DFT results

1. monoclinic lithium cuprate (Li2CuO2) in C2/m: r2SCAN out-of-plane hole effective mass (⊥ ab) 2.7 mₑ, mh* along b 7.3 mₑ, hole effective mass along the a axis 22 mₑ
2. tetragonal CoRh5Zn4 in P4/mmm: r2SCAN PDOS(EF) of cobalt 3d orbitals per eV per atom of Co 0.54, PDOS(EF) of rhodium 4d orbitals per eV per atom of Rh 0.65, PDOS(EF) of zinc 3d orbitals per eV per atom of Zn 0.020
3. Y3Ir2 in P-3m1: r2SCAN average interband dielectric loss factor ε″ over the 800–2500 nm band 20
4. rhombohedral CaHf(SO4)3 in R3c: r2SCAN shifted to the HSE06 gap long-wavelength refractive index 1.56, ion-clamped dielectric constant 2.42, refractive index at a wavelength of 589 nm 1.57, double refraction at long wavelengths 0.001, birefringence at a wavelength of 589 nm 0.001, V-number 60
5. rhombohedral NdIrH6 in R-3m: r2SCAN mh* (ab plane) 0.45 mₑ, effective hole mass along the crystallographic c axis 0.38 mₑ
6. monoclinic Ni5Ge3 in C2/c: r2SCAN g(EF) 0.56 per eV per atom
7. orthorhombic CoInPaS3 in Cmcm: r2SCAN Vzz(Co) 6.14 ×10²¹ V/m², ηQ(Co) 0.52, Co NQCC (absolute value) 62.3 MHz, Co NQR frequency ν_NQR (highest line) 13.0 MHz, Vzz(In) 1.64 ×10²¹ V/m², ηQ(In) 0.40
8. ZnGaAl in I4mm: r2SCAN average Zn Bader charge -0.24 e, average Ga Bader charge -0.31 e, average Al Bader charge 0.55 e